DFT results

| crystal | space group | method | formation energy [eV per atom] |
|---|---|---|---|
| C18H17ClFNOS | P2_1 | r2SCAN+rVV10 | -0.1 |